First-principles data

Crystal; Case; Functional; Result
oxidative addition [Ir(Me-amd)(CO)] + SiH4 → [IrH(Me-amd)(SiH3)(CO)] in the gas phase; Me-amd: N,N'-dimethylacetamidinate; ωB97X-D3(BJ); "Hirshfeld atomic charge on iridium in reactant 1 0.06 e; Si–H bond length (reacting bond, second reactant) 1.48 Å; Mayer bond order (MBO) of the reactive Si–H bond in the second reactant 0.96; q_Hirshfeld(Si) in reactant 2 0.29 e"
gas-phase oxidative addition of NH3 to Ir(CH2CHCH2)(CO)2 to form IrH(CH2CHCH2)(NH2)(CO)2; -; ωB97X-D3(BJ); "Hirshfeld atomic charge on iridium in reactant 1 0.00 e; N–H bond length (reacting bond, second reactant) 1.01 Å; Mayer bond order (MBO) of the reactive N–H bond in the second reactant 1.00; q_Hirshfeld(N) in reactant 2 -0.33 e"